Calculated properties

| formula | space group | theory | remark | result |
|---|---|---|---|---|
| In2Mg4Ca | P42/mnm | DFT-r2SCAN | elastically unstable | mass density 3.46 g/cm^3 |
| Al2Ir2La | I4/mmm | DFT-r2SCAN | metallic, and in good metals electrons carry most of the heat | Wiedemann–Franz electronic thermal conductivity at room temperature 35 W/m·K; B/G 1.99; longitudinal wave speed c_L 4.46 km s⁻¹; transverse elastic wave velocity v_t 2.45 km s⁻¹; average speed of sound 2.73 km s⁻¹; Debye temperature 304 K; κ_L,min 0.73 W/m·K |
| chondrodite (Mg5Si2O8F2) | - | DFT-r2SCAN | - | B/G 1.61; longitudinal wave speed c_L 8.45 km s⁻¹; transverse elastic wave velocity v_t 4.93 km s⁻¹; average speed of sound 5.47 km s⁻¹; Debye temperature 744 K; κ_L,min 2.1 W/m·K |
| C14H20Co3N22O10 | P-1 | r2SCAN+rVV10 | - | N 2p orbital occupancy per atom 2.8; N 2p-band center vs. VBM (occupied states) -5.62 eV; H 1s orbital occupancy per atom 0.6; H 1s-band center vs. VBM (occupied states) -6.80 eV |